Computed values

Crystal & Space group & System & Theory & Remark & Result \\
\hline
NdCuSn$_{3}$ & I4mm, No. 107 & - & HSE12 & not the ground state; doubtful & density of states within about 0.2 eV of the Fermi level 0.334 states/eV per atom; spin polarisation near the Fermi level 8.88 % \\
Bi₂SnMg & #122 & - & HSE06 hybrid DFT & - & computed band gap 0.00 eV \\
MnCr$_{6}$Ga$_{6}$ & Immm, No. 71 & - & WC & - & density of states within about 0.4 eV of the Fermi level 0.728 states/eV per atom; spin polarisation near the Fermi level 12.36 %; largest spin moment on one atom 3.562 μB \\
low cristobalite (SiO$_{2}$) & - & - & rigid-ion Morse (force field) & - & energy relative to the Fd-3m structure -15.90 meV/atom \\
AuCu$_{2}$Ag & I$\bar{4}$m2, No. 119 & - & r2SCAN meta-GGA & - & formation energy 0.02 eV/atom \\
A15 Ta$_{3}$Au & Pm$\bar{3}$n, No. 223 & -1% biaxial strain in the (111) plane & r2SCAN meta-GGA & - & density of states within about 0.2 eV of the Fermi level 1.358 states/eV per atom; energy relative to the unstrained cell 2.159 meV/atom; mean in-plane stress, positive in tension -2.097 GPa \\
Hf$_{3}$CoNi$_{2}$Si$_{3}$ & P3m1, No. 156 & - & r2SCAN meta-GGA & - & volume 16.1 Å³/atom \\
In$_{7}$P$_{4}$As$_{3}$ & R3m, No. 160 & R3m order with 29% unlike pairs & DFT (PBEsol) & - & formation energy -0.19 eV/atom \\